DFT results

r2SCAN on r2SCAN+rVV10 geometries gives intact adsorbed AlEt3 on monoclinic HfO2(-111) hydroxylated to 2.3 bridged and 2.3 terminal OH groups/nm² (θ = 0.76 nm⁻²) (remark: a bond of the surface opens) a ΔVL on adsorption with respect to the adsorbate-free substrate of 0.09 eV.
r2SCAN on r2SCAN+rVV10 geometries predicts that intact adsorbed VOCl3 on (101) surface of α-cristobalite SiO2 with a single-silanol density of 4.9 nm⁻² (θ = 0.61 nm⁻²) has a ΔVL on adsorption with respect to the adsorbate-free substrate of 0.17 eV.